DFT results

PBEsol+D3(BJ) run on Mg2ZnO3 (P-3m1), Zn_Mg[0] defect, 24-atom cell, from the pure elements (remark: doubtful: it includes the strain energy of another functional's geometry) finished: formation energy = 2.8 eV